Computed values

bare W(110), reaction MoCl5 → MoCl4* + Cl* at a full inhibitor layer of benzoic acid (bound by PhCOOH → C7H5O2* + ½ H2; 2.0 per nm²), less one molecule per cell,, 1.48 nm² cell, gas at 10 Pa | transition-state theory on optB88-vdW//r²SCAN+rVV10 (remark: not checked against measurements; from a constrained structure, not a true saddle; the product can fall back, so it assumes a further step that takes 1 s; with estimated vibrations) | common logarithm of the net per-site reaction rate in s⁻¹ at 250 °C, competition from other reactions ignored: 1.5 | common logarithm of the net per-site reaction rate in s⁻¹ at 400 °C, competition from other reactions ignored: 1.3 | common logarithm of the net per-site reaction rate in s⁻¹ at 550 °C, competition from other reactions ignored: 1.3
H/O/TiN(111) with a full O layer on the next-layer N sites and an H:O ratio of 1:3, H sitting on O, reaction O-H* + Mo(NtBu)2(NMe2)2 → O-Mo(NtBu)2(NMe2)* + HNMe2 (with further changes of bonds; Mo(NtBu)2(NMe2)2 = bis(tert-butylimido)bis(dimethylamido)molybdenum), 1.62 nm² surface unit cell, gas-phase pressure of 10 Pa | transition-state theory on optB88-vdW//r²SCAN+rVV10 (remark: r2SCAN+rVV10 missed its lab check on sticking probabilities; a structure isn't fully relaxed; an upper limit; no saddle was found; other bonds change too) | common logarithm of the net per-site reaction rate in s⁻¹ at 150 °C, competition from other reactions ignored: 4.2 | common logarithm of the net per-site reaction rate in s⁻¹ at 250 °C, competition from other reactions ignored: 4.1 | common logarithm of the net per-site reaction rate in s⁻¹ at 350 °C, competition from other reactions ignored: 4.1 | common logarithm of the net per-site reaction rate in s⁻¹ at 450 °C, competition from other reactions ignored: 4.0
bare TiC(100), reaction Ru(tmm)(CO)3 → Ru(tmm)(CO)2* + CO* (Ru(tmm)(CO)3 = tricarbonyl(trimethylenemethane)ruthenium), 1.21 nm² cell | optB88-vdW//r²SCAN+rVV10 (remark: r2SCAN+rVV10 missed its lab check on barriers) | transition-state energy referenced to the reactants at infinite separation: -0.73 eV
bare Co(0001), reaction RuCpEt(CO)2 → C9H9O2Ru* + H* (by C-H scission; RuCpEt(CO)2 = dicarbonyl(cyclopentadienyl)(ethyl)ruthenium), 0.84 nm² cell, gas at 10 Pa | transition-state theory on optB88-vdW//r²SCAN+rVV10 (remark: r2SCAN+rVV10 missed its lab check on sticking probabilities; assumes that the H is carried off; with estimated vibrations) | common logarithm of the net per-site reaction rate in s⁻¹ at 150 °C, competition from other reactions ignored: 4.2 | common logarithm of the net per-site reaction rate in s⁻¹ at 250 °C, competition from other reactions ignored: 4.2 | common logarithm of the net per-site reaction rate in s⁻¹ at 350 °C, competition from other reactions ignored: 4.1 | common logarithm of the net per-site reaction rate in s⁻¹ at 450 °C, competition from other reactions ignored: 4.1
bare Ru(0001), bis(ethylcyclopentadienyl)ruthenium adsorbed on a full inhibitor layer of FC6H4NH2 (bound by FC6H4NH2 → C6H5NF* + ½ H2; 2.5 per nm²), less one molecule per cell,, 1.57 nm² cell, gas at 10 Pa | transition-state theory on rev-vdW-DF2//r²SCAN+rVV10 (remark: not checked against measurements; with estimated vibrations) | log10 θ$_{eq}$ of the intact molecule at 250 °C, neglecting reactions: -6.8
amorphous SiO2 with 4.1 OH per nm², trihydrido(trimethylamine)aluminium adsorbed on a full inhibitor layer of (dimethylamino)trimethylsilane (bound by SiMe3(NMe2) + H* → SiC3H9* + C2H7N; 2.8 per nm²), less one molecule per cell,, 1.45 nm² cell | transition-state theory on rev-vdW-DF2//r²SCAN+rVV10 (remark: not checked against measurements; one patch of a glass that a learned potential made; the slab has a lower form; with estimated vibrations) | Arrhenius desorption activation energy of the intact molecule at 250 °C: 0.48 eV | log10 of the first-order rate constant for molecular desorption in s⁻¹ at 150 °C: 10.6 | log10 of the first-order rate constant for molecular desorption in s⁻¹ at 250 °C: 11.7 | log10 of the first-order rate constant for molecular desorption in s⁻¹ at 350 °C: 12.5
bare Cu(111) slab, reaction Ru(PhEt)(Et-chd) → Ru(Et-chd)* + PhEt* (Ru(PhEt)(Et-chd) = (1-ethyl-1,4-cyclohexadiene)(ethylbenzene)ruthenium) at a full inhibitor layer of 3-hexyne (bound by hexyne → C6H9* + ½ H2; 2.7 per nm²), less one molecule per cell,, slab cell with a surface area of 1.48 nm² | rev-vdW-DF2//r²SCAN+rVV10 (remark: not checked against measurements; from a constrained structure, not a true saddle; the inhibitors move aside, over an unknown barrier) | transition-state energy referenced to the reactants at infinite separation: 0.25 eV | energy barrier with respect to the adsorbed state: 1.16 eV | transition-state destabilization by the inhibitor (positive if raised), inhibited minus uninhibited surface at their respective best sites: 0.27 eV
amorphous HfO$_2$ with 6.7 OH per 100 Å² of surface, HfCl4 adsorbed on a full inhibitor layer of CF3C2H4SH (bound by CF3C2H4SH + OH* → C3H4SF3* + H2O; 3.3 per nm²), less one molecule per cell,, slab cell with a surface area of 1.19 nm² | transition-state theory on rev-vdW-DF2//r²SCAN+rVV10 (remark: not checked against measurements; one patch of a glass that a learned potential made; with estimated vibrations) | Arrhenius desorption activation energy of the intact molecule at 250 °C: 1.29 eV | log10 of the first-order rate constant for molecular desorption in s⁻¹ at 150 °C: 1.9 | log10 of the first-order rate constant for molecular desorption in s⁻¹ at 250 °C: 4.8 | log10 of the first-order rate constant for molecular desorption in s⁻¹ at 350 °C: 6.8